Relaxed structures from a DFT study of the reaction Al(CH3)3* → Al(CH3)2* + CH3* on Al-terminated RuAl(100) precovered with 11.2 CO per nm²

They can include metastable forms and reference structures, such as a clean host or a free molecule. Learned potentials proposed many of the starting structures, and made any amorphous part.

A slab (Al48C12O12Ru36), relaxed in rev-vdW-DF2 with the first 48 atoms held:
108
Lattice="10.7907 0 0 -4.1503 9.9606 0 0 0 27.5" pbc="T T F"
Al 0 0 6
Al 4.15 0.83 6
Al 8.3 1.66 6
Al 1.66 2.49 6
Al 5.81 3.32 6
Al -0.83 4.15 6
Al 3.32 4.98 6
Al 7.471 5.81 6
Al 0.83 6.64 6
Al 4.98 7.471 6
Al -1.66 8.3 6
Al 2.49 9.131 6
Ru 2.075 0.415 7.496
Ru 6.225 1.245 7.496
Ru -0.415 2.075 7.496
Ru 3.735 2.905 7.496
Ru 7.886 3.735 7.496
Ru 1.245 4.565 7.496
Ru 5.395 5.395 7.496
Ru -1.245 6.225 7.496
Ru 2.905 7.056 7.496
Ru 7.055 7.886 7.496
Ru 0.415 8.716 7.496
Ru 4.565 9.546 7.496
Al 0 0 8.993
Al 4.15 0.83 8.993
Al 8.3 1.66 8.993
Al 1.66 2.49 8.993
Al 5.81 3.32 8.993
Al -0.83 4.15 8.993
Al 3.32 4.98 8.993
Al 7.471 5.81 8.993
Al 0.83 6.64 8.993
Al 4.98 7.471 8.993
Al -1.66 8.3 8.993
Al 2.49 9.131 8.993
Ru 2.075 0.415 10.489
Ru 6.225 1.245 10.489
Ru -0.415 2.075 10.489
Ru 3.735 2.905 10.489
Ru 7.886 3.735 10.489
Ru 1.245 4.565 10.489
Ru 5.395 5.395 10.489
Ru -1.245 6.225 10.489
Ru 2.905 7.056 10.489
Ru 7.055 7.886 10.489
Ru 0.415 8.716 10.489
Ru 4.565 9.546 10.489
Al -0.798 4.128 11.917
Al 7.439 5.835 11.933
Al 0.836 6.666 11.94
Al 4.161 0.861 12.019
Al 8.294 1.628 11.958
Al 1.686 2.462 11.986
Al 5.782 3.293 11.974
Al 3.329 4.959 11.96
Al 4.98 7.484 11.958
Al -1.679 8.335 11.971
Al 2.474 9.158 11.987
Al -4.126 9.938 11.986
Ru 7.893 3.767 13.384
Ru -1.251 6.207 13.396
Ru 2.933 7.086 13.44
Ru -0.447 2.01 13.457
Ru 1.285 4.535 13.47
Ru 5.366 5.359 13.489
Ru 7 7.878 13.511
Ru 0.349 8.77 13.548
Ru 6.285 1.259 13.56
Ru 2.139 0.414 13.67
Ru 3.716 2.899 14.006
Ru 4.542 9.561 14.044
Al -0.835 4.172 14.688
Al 0.802 6.616 14.679
Al 7.476 5.769 14.797
Al 8.318 1.934 14.91
Al 1.381 2.505 14.927
Al 6.004 3.418 14.892
Al 3.257 5.179 14.901
Al 5.042 7.279 14.92
Al -1.79 7.997 14.866
Al 2.324 8.931 14.911
Al -3.987 9.931 14.935
Al 4.702 0.881 15.279
C -1.056 9.836 15.429
C 3.568 2.828 15.842
C 4.431 9.628 15.879
O -1.493 8.968 16.377
C 8.086 5.864 16.712
C 1.883 8.347 16.8
C 8.518 2.421 16.861
C 0.863 2.856 16.859
C 6.004 3.835 16.87
C 2.873 5.403 16.875
C 5.255 7.075 16.923
O 3.451 2.79 17.035
C -3.679 9.826 16.994
O 4.357 9.675 17.07
C 5.364 1.011 17.252
O -2.388 5.953 17.819
O 1.488 8.038 17.84
O 8.618 2.711 17.972
O 0.576 3.082 17.951
O 6.026 4.059 18.001
O 2.645 5.54 17.994
O 5.409 6.905 18.05
O -3.608 9.834 18.133
O 5.664 0.997 18.357
